Calculated properties

Within r2SCAN-D4//ωB97X-D3(BJ), gaseous SnCl2(OEt) (name: dichloro(ethoxo)tin) (remark: not checked against measurements) is found to have an IP_vert of 8.92 eV, an EA (vertical) of 2.75 eV, an EA_adiab of 3.64 eV and a VDE of the anion of 4.14 eV.

gaseous AlMe(hfac) (name: (hexafluoroacetylacetonato)(methyl)aluminium) was studied in B2GP-PLYP-D3(BJ)//ωB97X-D3(BJ) (remark: not checked against measurements), where its IP_vert equals 7.31 eV, its adiabatic ionization energy equals 6.89 eV and its EA (vertical) equals 0.96 eV.

Within ωB97M-V//ωB97X-D3(BJ), gaseous Zn(Me-amd) (name: (N,N'-dimethylacetamidinato)zinc) (remark: not checked against measurements) is found to have an IP_vert of 6.78 eV, an adiabatic ionization energy of 6.53 eV, an EA (vertical) of 0.57 eV, an adiabatic electron affinity including structural rearrangement of the anion of 1.37 eV and a vertical detachment energy of the rearranged anion of 2.46 eV.

Within CCSD(T)//ωB97X-D3(BJ), gaseous Al(Me-amd) (name: (N,N'-dimethylacetamidinato)aluminium) (remark: not checked against measurements) is found to have an IP_vert of 6.94 eV and an adiabatic ionization energy of 6.63 eV.

gaseous Co(acac)2 (name: bis(acetylacetonato)cobalt) was studied in B2GP-PLYP-D3(BJ)//ωB97X-D3(BJ) (remark: not checked against measurements), where its IP_vert equals 8.45 eV and its adiabatic ionization energy equals 7.84 eV.

Within ωB97M-V//ωB97X-D3(BJ), gaseous Sc(MeCp)2 (name: bis(methylcyclopentadienyl)scandium) (remark: not checked against measurements) is found to have an IP_vert of 5.05 eV and an adiabatic ionization energy of 4.99 eV.

Within r2SCAN-D4//ωB97X-D3(BJ), gaseous HfMeF2 (name: difluoro(methyl)hafnium) (remark: not checked against measurements) is found to have an IP_vert of 7.83 eV, an adiabatic ionization energy of 7.28 eV, an EA (vertical) of 0.72 eV, an EA_adiab of 0.74 eV and a VDE of the anion of 0.82 eV.

gaseous InMe(OH)2 (name: dihydroxo(methyl)indium) was studied in B2GP-PLYP-D3(BJ)//ωB97X-D3(BJ) (remark: not checked against measurements), where its IP_vert equals 10.66 eV, its adiabatic ionization energy equals 9.58 eV, its EA_adiab equals 0.75 eV and its VDE of the anion equals 1.67 eV.

gaseous Ta(OMe)2 (name: dimethoxotantalum) was studied in CCSD(T)//ωB97X-D3(BJ) (remark: not checked against measurements; a ground state's spin is unsure), where its IP_vert equals 6.82 eV, its adiabatic ionization energy equals 6.67 eV, its EA (vertical) equals 0.25 eV, its EA_adiab equals 0.36 eV and its VDE of the anion equals 0.45 eV.

gaseous Mo(PH3) (name: (phosphine)molybdenum) was studied in r2SCAN-D4//ωB97X-D3(BJ) (remark: not checked against measurements; a species has a lower, rearranged form), where its IP_vert equals 5.84 eV, its adiabatic ionization energy equals 5.76 eV and its EA (vertical) equals 0.19 eV.

Within r2SCAN-D4//ωB97X-D3(BJ), gaseous In(C5Me5) (name: (pentamethylcyclopentadienyl)indium) (remark: not checked against measurements) is found to have an IP_vert of 7.22 eV and an adiabatic ionization energy of 6.75 eV.

gaseous BF3(NHMe2) (name: (dimethylamine)trifluoroboron) was studied in PBE0-D3(BJ)//ωB97X-D3(BJ) (remark: not checked against measurements), where its IP_vert equals 11.82 eV and its adiabatic IP (cation fragments into a weakly bound complex) equals 9.00 eV.